DFT results

Within r²SCAN+rVV10, bis(cyclopentadienyl)ruthenium adsorbed on (-111) facet of monoclinic HfO2 bearing 2.3 terminal and 6.9 bridging chlorine atoms per square nanometer (in-plane cell area 1.31 nm²) (remark: includes the strain of a crowded layer) is found to have a shortest C–Cl distance between the molecule and the surface (C in the molecule, Cl in the surface) of 3.33 Å and a Q_Bader(adsorbate) of 0.02 e.